Hf₃Ti in Imm2 by PET-OMat-S (machine-learned potential) -> mixing enthalpy (reference states: Hf and Ti, both in space group P63/mmc) 30.16 meV/atom